## AgIn4I5 (R-3m)
DFT (r2SCAN) results
compression modulus: 19 GPa

## Ta4Nb5 (P-3m1)
hybrid DFT (HSE06) results
compression modulus: 192 GPa

## VRuCoNi (#47), at the lattice parameters of VRuCoPt
DFT-PBEsol results
compression modulus: 153 GPa

## KHgCl3 (#221)
SevenNet-l3i5 (machine-learned potential) results
compression modulus: 27 GPa

## Cu2SnTe3 (#44), P = 2 GPa
DFT-PBEsol results
compression modulus: 64 GPa

## Co5Ni7 (#65)
EAM (force field) results
compression modulus: 179 GPa

## Ta5Ag3 (#35)
PET-MAD-S 1.6 (machine-learned potential) results
compression modulus: 143 GPa

## CrIr (#123)
DFT-PBEsol results
compression modulus: 338 GPa